DFT results

With PBEsol+DMFT, we obtain for an Ir substitutional on Co (site 3 of 3) in CoPd [P3m1] (16.7% Ir) a largest lasting magnetic moment of any d shell in the paramagnetic regime of 1.792 μ_B and a highest instantaneous on-site magnetic moment of the d electrons of 1.958 μ_B. With AM05, we obtain for Y5ScN6 [C2/m] (remark: doubtful: the gap is so narrow that the bands may be crossed or inverted) a computed E_gap of 0.02 eV. Calculations on Hf6CO2 [P-31m] with HSE06 yield a C33 of 318.0 GPa, a C44 of 56.65 GPa, a ν_VRH of 0.313, a longitudinal acoustic velocity (polycrystalline average) of 4.613 km/s, a polycrystalline transverse sound velocity of 2.405 km/s and an elastic Debye temperature θD of 320.4 K. With r²SCAN+D3(BJ)-ATM, we obtain for the (101) surface of Mg4GaSn [P4/mmm] (11.4 Å film) a computed E_gap of 0.00 eV. With HSE06, we obtain for a (110) slab of Y2NiIn [P4/mmm] (4.8 Å film) (remark: doubtful: it includes the strain energy of another functional's geometry) a surface energy γ of 0.91 J/m2. Calculations on an O substitutional on N in Ba3FeN3 [P63/m] (1 in 12) with PBEsol yield a DOS near EF (about ±0.4 eV) of 0.408 states/eV per atom, a DOS spin polarization near EF of 2.48 %, a net spin magnetisation per cell of 0.820 μ_B and a maximum local spin moment of 1.328 μ_B. With r²SCAN, we obtain for CrGa4 [R-3m] a DOS near EF (about ±0.4 eV) of 0.210 states/eV per atom. With HSE06, we obtain for a (010) slab of Sn2Ge3Se4Te [Cm] (8.2 Å film) a surface energy γ of 0.19 J/m2.